First-principles data

compound, system, theory, remark, result
aqueous peroxyacetic-acid/HF oxidation of the Ge-Si bond in Ge(OH)3-SiH3 (a SiGe cluster model), "+3 explicit H2O, [preassociated etchant] = 1 M, stepwise oxidation", ωB97M-V/SMD//B3LYP-D4, this method missed its lab check, "ΔG of the reactant complex vs. separated reactants (25 °C) 19.9 kJ mol⁻¹; Gibbs free energy change at 25 °C from the separated reactants to transition state 1 (Ge-F bond-forming step) 50.6 kJ mol⁻¹; relative Gibbs energy of intermediate 1 (adduct, 25 °C, separated reactants = 0) 35.2 kJ mol⁻¹; Gibbs energy of the second transition state relative to the separated reactants (Si-F forms and Ge-F breaks, 25 °C) 61.7 kJ/mol; Gibbs energy of the second intermediate relative to the separated reactants, with the bond intact, 25 °C 43.8 kJ mol⁻¹; Gibbs energy of the third intermediate relative to the separated reactants (with the bond whole, 25 °C) 38.1 kJ/mol"
bare Cu(100), "Cl atom (bonded to Mo) of intact adsorbed MoO2Cl2, coverage 0.99 per nm²", PBEsol ΔSCF on r2SCAN+rVV10 geometries, "not checked against measurements; at best metastable, as a reacted form is lower; a charge-transfer final state, so the main line may lie higher", Cl 2p3/2 binding energy shift relative to Cl bonded to Mo in gas-phase MoO2Cl2 (work function of the adsorbate-free surface added) -3.39 eV